With HISS, we obtain for fluorine substituting for oxygen in amorphous indium gallium zinc oxide (In:Ga:Zn = 1:1:2) (O site, first coordination shell in the undefected structure: 2 Zn (1.92, 1.95 Å) + 1 In (2.11 Å)) (remark: a learned potential made the glass; not checked against measurements; one site in one model; includes a lasting rearrangement of the glass) a trap depth E<sub>c</sub> − E<sub>t</sub> (+/-) of -0.02 eV.
With r²SCAN, we obtain for Ag incorporated on the C sublattice (Ag<sub>C</sub>) in 4H-CSi (space group P6<sub>3</sub>mc, No. 186) (site 2b, first coordination shell 4 × Si, average site–Si distance 1.88 Å) (remark: this charge state isn't settled) a QTAIM charge of the Ag atom with the defect in the +3 charge state of -0.75 e, a QTAIM charge of the Ag atom with the defect in the +2 charge state of -0.95 e, a QTAIM charge of the Ag atom with the defect in the +1 charge state of -1.17 e and a QTAIM charge of the Ag atom with the defect in the -1 charge state of -1.00 e.
With PBEsol ΔSCF on r2SCAN geometries, we obtain for F on O's site in rutile SnO2 (space group P42/mnm) (charge +1, atom: Sn with 5 O at 2.01 to 2.06 Å and 1 F at 2.21 Å, 2.2 Å from the defect) (remark: such values missed their lab check, which had only other elements) a change in tin 3d binding energy from its perfect-crystal value of 0.69 eV.
With r²SCAN, we obtain for (111)-oriented fluorite-phase NiSi<sub>2</sub>, terminated by Si, with carbon deposited at random positions (8.0 at./nm²) and annealed (average of 2 samples, as-cut top layer 0.78 Å above the next (Ni) layer, surface cell area 151 Å²) a mean Ni-C bond length at the interface with the substrate, added-atom bonds only of 2.10 angstrom and a mean Si-C bond length at the interface with the substrate, added-atom bonds only of 1.87 angstrom.
Calculations on tetragonal (P42/nmc) HfO2 with La on 6.25% of the cation sites, Gd on 6.25% of the cation sites and compensating vacancies on 3.12% of the O sites (stress-free, one quasi-random Hf28La2Gd2O62 cell) with LDA (remark: not checked against measurements; the tetragonal cell is distorted, and is tetragonal only on average) yield an orientationally averaged ε<sub>∞</sub> of 5.10.
With HSE, we obtain for a normal Si-Si bond close to the Si(001)/SiO<sub>2</sub> interface in model 2 (1.9 Å into the Si from interface 1, at a site bonded to 2 O + 2 Si) (remark: one site in one model) a net spin moment, q = +2 of 0.00 μB and a shortest Si-Si distance across the vacancy in charge state +2 of 2.68 angstrom.
With optB88-vdW//rev-vdW-DF2, we obtain for dissociation of adsorbed SiHI<sub>3</sub> into adsorbed SiHI<sub>2</sub> and an adsorbed I atom on Si-terminated MnP-type RhSi(011) (axes b < a < c) (remark: the same calculation in rev-vdW-DF2 missed its lab check; no saddle was found on the path; the top lies below the separated reactants or products) a proposed-path barrier height above the adsorbed initial state of -0.03 eV and a highest energy on the proposed pathway, relative to the vapor-phase reactant of -1.00 eV.
With r²SCAN, we obtain for zinc- and silicon-codoped wurtzite AlN, with 8.33% and 8.33% of cation sites occupied, respectively ((0001) thin film under -3% biaxial strain, one quasirandom Al<sub>40</sub>Zn<sub>4</sub>Si<sub>4</sub>N<sub>48</sub> supercell) (remark: the same calculation in r2SCAN+rVV10 missed its lab check) a kt² of 2.0 %.
With rev-vdW-DF2, we obtain for CoO(iPr-amd) adsorbed on Co(0001) (iPr-amd: N,N'-diisopropylacetamidinate) a Co-O bond length of the adsorbed species of 1.89 angstrom.
With r2SCAN-D4/SMD//B3LYP-D4, we obtain for Si-O bond breaking by H2O in the water-solvated Si(OSiH<sub>3</sub>)(OH)<sub>2</sub>-OSiH<sub>3</sub> cluster model of SiO<sub>2</sub> (+3 explicit H2O, pure H2O, associative) (remark: this method missed its lab check) an effective activation Gibbs energy at 25 °C (maximum rise above the lowest preceding minimum, reactants included) of 77.9 kJ/mol and a log10 k (Eyring, per bond, k in s⁻¹, 25 °C, pure water) of -0.9.
Calculations on the gas-phase protolysis TiI4 + H2O2 → Ti(OOH)I3 + HI with CCSD(T)//ωB97X-D3(BJ) (remark: the same calculation in ωB97M-V missed its lab check on activation energies; its basis overbinds saddles with such heavy atoms, so the barrier is probably too low) yield an enthalpy barrier at 298 K with respect to the free reactants on the singlet potential energy surface of 9.6 kJ/mol.
With RPBE, we obtain for a single Mo adatom on the Ru_0.75Pd_0.25 top layer of Ru(0001) (remark: not checked against measurements; the added element's arrangement is assumed) an activation energy for adatom hopping along the easiest direction of 1.490 eV.
With a mean-field microkinetic model on rev-vdW-DF2 (worse than guessing on published processes), we obtain for thermal atomic layer deposition of CoSi<sub>2</sub> from sequential pulses of Co(Me-amd)2, SiCl<sub>4</sub> and H<sub>2</sub> on the Si-terminated CoSi<sub>2</sub>(111) surface (doses: 10 Pa for 2 s then 100 Pa for 10 s then 100 Pa for 10 s, with 5 s purges, Me-amd: N,N'-dimethylacetamidinate) (remark: this model missed its lab check; growth from the precursor alone may be false; the precursor already loosens a ligand as it lands; the model has no sink for the precursor's carbon, so any that stays limits growth; unlimited, CVD-like growth from an endless supply of gas, off the film's composition, with solid C favoured) a net growth per cycle (GPC) of Co at 300 °C of 2.4 atoms/nm², a net growth per cycle (GPC) of Si at 300 °C of 0.00 atoms/nm², a net growth per cycle (GPC) of Co at 400 °C of 82 atoms/nm² and a net growth per cycle (GPC) of Si at 400 °C of 0.031 atoms/nm².
With ωB97X-D3(BJ), we obtain for the homogeneous gas-phase protolytic reaction between Ga(C<sub>2</sub>H<sub>5</sub>)<sub>3</sub> and CH<sub>3</sub>OH producing Ga(C<sub>2</sub>H<sub>5</sub>)<sub>2</sub>(CH<sub>3</sub>O) and C<sub>2</sub>H<sub>6</sub> an entropy change of the reaction at 298 K and 1 bar of -7.5 J/(mol K) and a ΔZPE_rxn of 2.9 kJ/mol.
Calculations on an O atom (bonded to 3 In and 1 Ga; 3.27 Å from the defect) at interstitial H (charge +1; as a hydroxyl; nearest metals Zn at 2.6 Å, Ga at 2.7 Å, In at 2.7 Å, Zn at 2.7 Å and Zn at 2.8 Å) in a-InGaZnO<sub>4</sub> (cooling rate 270 K/ps) with r²SCAN (remark: not checked against measurements; a learned potential made the glass; without the cell's charged background, about 0.2 eV higher per unit of positive charge; with the core hole its sign may differ) yield an initial-state O 1s core-level binding energy shift relative to the O average in the defect-free film of 0.04 eV and an O 1s binding energy shift in the initial-state approximation, relative to the same atom without the defect of 0.09 eV.
Calculations on gaseous Rh(C2H4)(acac) (acac: acetylacetonate) with ωB97M-V//ωB97X-D3(BJ) yield a singlet–triplet energy difference (triplet minus singlet) of 33.1 kJ/mol.